## Mo5 W3 [Im-3m, cubic], neutral C interstitial (C(i)), supercell of 32 atoms, under tungsten-rich conditions
BEEF-vdW results
remark: doubtful: it includes the strain energy of another functional's geometry
formation enthalpy: 1.95 eV

## Ca1 In1 Pd1 [P31m, trigonal], neutral Pd vacancy (V(Pd)) (next to 3 Ca and 6 In), 27-atom simulation cell, with respect to the elemental phases
DFT (PBEsol) results
formation enthalpy: 1.63 eV

## Bi1 Cu2 Sc2 [P4/mbm, tetragonal], neutral Cu vacancy (V(Cu)), 30-atom simulation cell, with respect to the elemental phases
vdW-DF-cx results
remark: doubtful: it includes the strain energy of another functional's geometry
formation enthalpy: 0.68 eV

## C1 Si7 [I-42m, tetragonal], neutral Si vacancy (V(Si)) (site 1 of 3), supercell of 32 atoms, under silicon-rich conditions
WC results
remark: doubtful: it includes the strain energy of another functional's geometry
formation enthalpy: 3.29 eV

## Au1 I7 Pb2 [P-1, triclinic], neutral I self-interstitial (I(i)), 30-atom simulation cell, with respect to the elemental phases
LAK results
remark: doubtful: it includes the strain energy of another functional's geometry
formation enthalpy: 0.91 eV

## Ga3 O2 Sc9 [P-3m1, trigonal], neutral Sc vacancy (V(Sc)) (13-fold site), 28-atom simulation cell, with respect to the elemental phases
MACE-MPA-0 (machine-learned potential) results
formation enthalpy: 0.99 eV

## Sc2AgAl2 [P4/mbm], neutral Ag-on-Sc antisite, 30-atom cell, from the pure elements
HSE06 hybrid DFT results
remark: doubtful: it includes the strain energy of another functional's geometry
formation enthalpy: 1.39 eV

## HfGeO4 (hafnium germanate) [C2/c, monoclinic], neutral O vacancy (V(O)), 24-atom simulation cell, with respect to the elemental phases
MACE-MPA-0+D3(BJ) (machine-learned potential) results
formation enthalpy: 4.43 eV

## Ca1 Ir2 Nb2 [I4/mmm, tetragonal], neutral Ir vacancy (V(Ir)), 25-atom simulation cell, with respect to the elemental phases
DFT (PBEsol) results
formation enthalpy: 4.16 eV

## Fe1 Pt3 [P6_3/mmc, hexagonal], neutral H interstitial (H(i)), supercell of 24 atoms, under platinum-rich conditions
WC results
remark: doubtful: it includes the strain energy of another functional's geometry
formation enthalpy: 0.21 eV

## Al1 O4 V1 Zn1 [Imma, orthorhombic], neutral antisite vanadium on the Zn sublattice, 28-atom simulation cell, with respect to the elemental phases
SOGGA results
remark: doubtful: it includes the strain energy of another functional's geometry
formation enthalpy: 0.86 eV

## Ga3AlAs4 [P3m1], neutral As-on-Ga antisite (site 2 of 6), 48-atom cell, from the pure elements
OFR2 results
remark: doubtful: it includes the strain energy of another functional's geometry
formation enthalpy: 2.14 eV